Compound & Symmetry & Method & Phonon-limited resistivity at 300 K along the best direction in r2SCAN, with any correction for spin-orbit coupling [μΩ cm] \\
\hline
Sc5S6 & C2/m & r²SCAN & 23.32 \\